First-principles data

r2SCAN+rVV10+SOC run on Co2 Ge1 Ni2 Si3 (Pm), neutral silicon-on-germanium antisite defect, 32 atoms/cell finished: near-Fermi-level density of states (DOS, window half-width ≈ 0.4 eV) = 0.311 states/eV per atom
PBEsol run on Co1 Pt2 Rh1 (R3̄m), (112̄0) face, thickness t = 4.0 Å finished: net spin moment = 0.76 Bohr magnetons per atom